Pd₂Mo in R3̄m, (0001)-oriented surface, film 13.4 angstroms in thickness
functional: BLYP
theoretical band gap: 0.00 eV

Ni2InSn2 in Pmmn, (100) surface, 4.4 Å film
functional: HSE06
theoretical band gap: 0.00 eV

V2Pd5Au in I4/mmm
functional: HSEsol
remark: not the ground state
theoretical band gap: 0.00 eV

VRbBr₃ in P6₃/mmc
functional: HSEsol
theoretical band gap: 3.07 eV

Al₂S₂Se in C2/m, ultrathin sheet, N = 2 layers
functional: HISS
theoretical band gap: 3.46 eV

Au₆Rb₄Cs₂Sb₃As in Pm
functional: r2SCAN0
theoretical band gap: 2.30 eV

NbSe₂H in R3m
functional: rVV10
theoretical band gap: 1.23 eV

ZnRhRuTi in P4mm
functional: r2SCAN+SOC
theoretical band gap: 0.00 eV

In₃S in R3̄m
functional: HSE06
theoretical band gap: 0.00 eV

AlVO₃ in P2₁/m, (110)-oriented surface, film 10.4 angstroms in thickness
functional: r2SCAN
remark: not the ground state
theoretical band gap: 0.89 eV

Zn₃Au₂PdZr₃ in P6̄2m, (101̄0)-oriented surface, film 6.4 angstroms in thickness
functional: r2SCAN
theoretical band gap: 0.00 eV

ZnBeTeSe in Pmc2₁
functional: PBEsol+D3(BJ)
theoretical band gap: 1.51 eV

Ru₃Sc₄Si in P4/mmm
functional: r2SCAN
theoretical band gap: 0.00 eV

RhMgSr₂O₆ in I4/m
functional: PBEsol
remark: not the ground state
theoretical band gap: 0.00 eV

MoVC in P3m1, (112̄0)-oriented surface, film 4.4 angstroms in thickness
functional: HSEsol
theoretical band gap: 0.00 eV
expt.: bulk MoVC (hexagonal): band gap 0 eV (a metal, no gap)

ErSeO₃Cl in Pnma, (010)-oriented surface, film 10.4 angstroms in thickness
functional: HSE06
remark: doubtful
theoretical band gap: 5.32 eV

Zn₄Pt₂La in P4₂/mnm, (100)-oriented surface, film 11.3 angstroms in thickness
functional: r2SCAN
theoretical band gap: 0.00 eV

Al₂PdNi in P2₁
functional: HSE06
theoretical band gap: 0.00 eV

Pt, (10-10) film, about 10 Å thick, with Ag for the outermost Pt
functional: HSE06
theoretical band gap: 0.00 eV

KCs₂I₃ in P3̄m1, (112̄0)-oriented surface, film 7.9 angstroms in thickness
functional: HSE06
theoretical band gap: 4.17 eV

MgRhCuSn in F-43m, (110) surface, 4.4 Å film
functional: HSE06
theoretical band gap: 0.00 eV

Au₂Ti in I4/mmm, (101)-oriented surface, film 6.3 angstroms in thickness
functional: HSE06
theoretical band gap: 0.00 eV

Sn₃InLa₃ in C2/m, (001)-oriented surface, film 14.7 angstroms in thickness
functional: r2SCAN
theoretical band gap: 0.00 eV

Zn₅Zr₂Sc in I4/mmm, (100)-oriented surface, film 11.1 angstroms in thickness
functional: HSE06
theoretical band gap: 0.00 eV

MgRh2 in P63/mmc, (10-10) surface, 4.4 Å film
functional: HSE12
theoretical band gap: 0.00 eV

ordered MgSe₀.₈Te₀.₂ in I4̄m2, (100)-oriented surface, film 4.3 angstroms in thickness
functional: HSE06
theoretical band gap: 3.26 eV

HgRhIr₂La₂ in C2/m
functional: OFR2
theoretical band gap: 0.00 eV

AlYMgGe₂ in P3m1
functional: LDA
theoretical band gap: 0.00 eV

Ba₄O₃ in P4̄3m
functional: AM05
theoretical band gap: 0.19 eV

Pd4BiP in Cm
functional: PBEsol
theoretical band gap: 0.00 eV

ZrCu₃NaSe₂S₂ in Cmm2
functional: LMBJ
theoretical band gap: 2.19 eV

CdAuRbS₂ in Pcca
functional: HSE06
theoretical band gap: 2.96 eV
expt.: CdAuRbS2 (orthorhombic): band gap 2.81 eV